harmonic transition-state theory on rev-vdW-DF2 predicts that the reaction C2H5* + O* → C2H4* + OH* on Ru(10-11) (remark: this method missed its lab check on barriers; a lower path, on which other bonds change too, may exist) has a log10 of the forward rate constant in s⁻¹ (200 °C, per site at unit coverages) of 1.6, a log10 of the forward rate constant in s⁻¹ (300 °C, per site at unit coverages) of 3.5, a log10 of the forward rate constant in s⁻¹ (400 °C, per site at unit coverages) of 4.9 and a log10 of the backward rate constant in s⁻¹ (300 °C, per site at unit coverages) of 4.5.
harmonic transition-state theory on rev-vdW-DF2 predicts that Mo(CO)₅* → Mo(CO)₄* + CO* on Mo(111) (remark: this method missed its lab check on barriers) has a log10 of the forward rate constant in s⁻¹ (200 °C) of 11.1, a log10 of the forward rate constant in s⁻¹ (300 °C) of 11.4, a log10 of the forward rate constant in s⁻¹ (400 °C) of 11.6 and a log10 of the backward rate constant in s⁻¹ (300 °C, per site at unit coverages) of 2.7.
harmonic transition-state theory on RPBE//rev-vdW-DF2 predicts that conversion of surface-bound cyclo[CH(O)CH₂CH₂CHCHCH] to cyclo[CH(O)CH₂CHCHCHCH] by O adatoms, with OH* as co-product, on Rh(111) has a log10 of the forward rate constant in s⁻¹ (200 °C, per site at unit coverages) of 0.0, a log10 of the forward rate constant in s⁻¹ (300 °C, per site at unit coverages) of 2.3, a log10 of the forward rate constant in s⁻¹ (400 °C, per site at unit coverages) of 4.0 and a log10 of the backward rate constant in s⁻¹ (300 °C, per site at unit coverages) of 4.7.
harmonic transition-state theory on RPBE//rev-vdW-DF2 predicts that the reaction BH2OC(CF3)(CHC(CF3)(O))* → BHOC(CF3)(CHC(CF3)(O))* + H* on Ir(211) (remark: a bond is so stretched that an adsorbate may be little more than its pieces; the barrier may be far too high, as the path may not begin at the reactant's lowest pose) has a log10 of the forward rate constant in s⁻¹ (200 °C) of 2.5, a log10 of the forward rate constant in s⁻¹ (300 °C) of 4.3 and a log10 of the forward rate constant in s⁻¹ (400 °C) of 5.5.